First-principles data

According to r2SCANh, GeV4Se8 (I-4m2, #119) has an atomic volume of 21.5 Å^3/atom.